First-principles data

Compound; System; Functional; Remark; TS energy (relative to the isolated molecule and bare glass) [eV]
Hf2Si2O5N2 (amorphous); reaction Hf-N + H2O → Hf-OH + H-N of one molecule with one Hf-N bond, mean from a sample of 3 typical bonds; PBE0-D3(BJ) on r²SCAN+rVV10 geometries; "barely checked against measurements; a learned potential made the glass; probably about 0.2 eV too low, to judge by coupled cluster on molecules; the search is unsure in glasses with a metal; many such bonds gave no path; at some sites the attacked bond doesn't fully break; at some sites a higher saddle may lie on the way"; 0.80